Crystal  Functional  Remark  200 °C forward rate constant, log10(k/s⁻¹)  300 °C forward rate constant, log10(k/s⁻¹)  400 °C forward rate constant, log10(k/s⁻¹)  log10 of the reverse rate coefficient in s⁻¹ per surface site at 300 °C, for unit coverages of the reacting species  Base-10 logarithm of the reactive sticking coefficient at 300 °C
CH₂CCH₂* dissociation to CH₂CCH* + H* at the (101̄1) surface of ruthenium  harmonic transition-state theory on optB88-vdW//rev-vdW-DF2  the same calculation in rev-vdW-DF2 missed its lab check on barriers  11.7  12.0  12.1  7.1  0.0